{"compound": "Zn2Ga3AlO8", "space_group": "R-3m, #166", "method": "DFT-r2SCAN", "V/N [Å³ per atom]": 10.1}